Calculated properties

chlorine-covered (111) surface of silicon, reaction GeH4(g) + Cl* → GeH3* + HCl(g) (exchange with a surface group; the two bonds swap partners) at a surface Si atom, 1.15 nm² surface cell; transition-state theory on r2SCAN+rVV10 (remark: not checked against measurements); base-10 logarithm of the forward reaction rate (s⁻¹ per vacant site) for the gaseous reactant at 1 Torr and 400 °C: -20.3; base-10 logarithm of the forward reaction rate (s⁻¹ per vacant site) for the gaseous reactant at 1 Torr and 600 °C: -14.9; base-10 logarithm of the forward reaction rate (s⁻¹ per vacant site) for the gaseous reactant at 1 Torr and 800 °C: -11.4; base-10 logarithm of the forward reaction rate (s⁻¹ per vacant site) for the gaseous reactant at 1 Torr and 1000 °C: -9.0